Crystal, Space group, System, Functional, Remark, Result
4H-SiC, -, "complex of a vacancy on the Si sublattice and interstitial H (V_{Si}–H_{i}), hexagonal Si site, spin moment 1 μB in charge state 0 and 2 μB in charge state -1", DD-r2SCAN, may be a broken-symmetry spin state; the spin is unsure; such values missed their lab check, photoluminescence linewidth at 0 K for recombination of a conduction-band electron with the defect in charge state 0 0.34 eV; 0 K emission peak width (FWHM) for capture of a VBM hole by the -1 charge state 0.34 eV
zinc-blende GaP, F-43m, "Nb on Ga's site, net spin 1 μB at charge +1 and 2 μB at charge 0", hybrid DFT (HSE06), such values missed their lab check, photoluminescence linewidth at 0 K for recombination of a conduction-band electron with the defect in charge state +1 0.14 eV; 0 K emission peak width (FWHM) for capture of a VBM hole by the 0 charge state 0.14 eV